Computed values

Task: estimate the a collision-limit estimate on CCSD(T)//PBE0-D3(BJ) result for the gas-phase reaction MoO2Cl2 → MoO2Cl + Cl (remark: not checked against measurements).
Answer: log10 of an upper bound on the high-pressure rate constant in s⁻¹ (200 °C) -26.8, log10 of an upper bound on the high-pressure rate constant in s⁻¹ (300 °C) -19.1 and log10 of an upper bound on the high-pressure rate constant in s⁻¹ (400 °C) -13.7

Q: What does CCSD(T)//PBE0-D3(BJ) give for the gas-phase reaction Sb(OiPr)3 → Sb(OH)(OiPr)2 + propene (remark: not checked against measurements)?
A: The reaction enthalpy at 298 K is 58.6 kJ/mol.

Q: What does BEEF-vdW on rescaled rev-vdW-DF2 geometries give for outward hopping of atomic B at the Ru(0001) facet (1.7 B atoms/nm², from its most stable site 2.15 to 4.3 Å deep to that up to 2.15 Å deep) (remark: not checked against measurements)?
A: The overall barrier (without zero-point energy) is 1.96 eV.

Task: estimate the r2SCAN+rVV10 result for the etch step (*N)2Si(OH)2 + H2O(g) → (*N)Si(OH)3 + *NH (H2O breaking the Si-N back bond; once the site has reacted with 1 H2O; the site also has a dative bond to *NH2) on β-Si3N4(0001) surface with 6.0 NH2 and 6.0 NH groups per nm² (1.50 nm² cell).
Answer: Bader charge of the reacting N atom at the transition state -2.26 e, Bader charge of the reacting Si atom at the transition state 3.24 e, Bader charge of the reacting O atom at the transition state -1.35 e and Bader charge of the reacting H atom at the transition state 0.59 e

Q: What does scalar-relativistic PBE0 give for an isolated pair of neutral H and Os atoms (lowest electronic state found, relative to the separate atoms) (remark: not checked against measurements; lacks spin-orbit coupling, which matters here)?
A: The interaction energy (0.45 Å apart) is 179.5 eV, the interaction energy (0.5 Å apart) is 131.4 eV, the interaction energy (0.6 Å apart) is 72.40 eV, the interaction energy (0.7 Å apart) is 40.87 eV, the interaction energy (0.8 Å apart) is 23.05 eV and the interaction energy (0.9 Å apart) is 12.52 eV.

Q: What does RPBE//rev-vdW-DF2 give for *NH2CH2CH2NH2 → *NH2CH2CH2NH + *H on the Al/Ni-terminated NiAl(110) facet (remark: not checked against measurements)?
A: The reaction energy (each species adsorbed separately) is 0.19 eV.

Task: estimate the r2SCAN result for an extra Zn atom in organosilicate glass (SiCOH) with CH2 as a quarter of its bridges (charge 0, mean over cells) (remark: the glass is a bond-switching model).
Answer: Bader charge of Zn (at the start of migration) 0.86 e, net spin moment (at the start of migration) 0 μB, distance from Zn to its nearest atom (at the start of migration) 1.51 Å and strain energy of the glass (at the start of migration) 4.81 eV

Q: What does r2SCAN+rVV10//rev-vdW-DF2 give for scission of surface-bound SiCl2CH3 into surface-bound CH3 and SiCl2 on the Ni/Si termination of NiSi(111) (remark: not checked against measurements)?
A: The reaction energy (each species adsorbed separately) is -0.52 eV.

Task: estimate the B3LYP-D4/C-PCM result for the cleavage of the Si–H bond in the SiGe cluster model SiH2(GeH3)–H by HF in aqueous solution (3 further explicit waters, etchant at 1 mol/L, associative path) (remark: this method missed its lab check).
Answer: Gibbs energy rise at 25 °C (between the two points that set ωB97M-V's barrier) 96.1 kJ/mol

Task: estimate the r2SCAN + a Boltzmann size-effect model result for orthorhombic Cu3Ge ((110) top surface, current in that plane and perpendicular to [001], single crystal with fully diffuse surfaces, with the a axis shorter than b) (remark: not checked against measurements; its bulk resistivity comes from a calculation that missed its lab check).
Answer: thin-film resistivity at 295 K (5 nm thick) 16.7 μΩ cm, thin-film resistivity at 295 K (10 nm thick) 12.0 μΩ cm and thin-film resistivity at 295 K (20 nm thick) 9.39 μΩ cm

Q: What does HSE06 on r2SCAN geometries give for Ag migration by the interstitial mechanism in TaC (Fm-3m) (remark: not checked against measurements; a hybrid on so coarse a k-mesh is unreliable in a metal)?
A: The migration barrier (in all three dimensions) is 2.86 eV.

Q: What does PBEsol give for perovskite KNbO3 ((001) film at -1% biaxial strain, space group Cm, pseudocubic axes a ≤ b, single domain at 0 K and fixed strain) (remark: the same calculation in r2SCAN+rVV10 missed its lab check; functionals give different space groups; the cell is polar, so this may be a frozen ferroelectric's response)?
A: The lowest principal static permittivity is 20.3, the middle principal static permittivity is 113 and the highest principal static permittivity is 172.